DFT results

NbRh$_{4}$Al$_{5}$ [P4/mmm], Hf dopant on a Nb site, 1/4 substitution
functional: r²SCAN
substitutional energy: -0.28 eV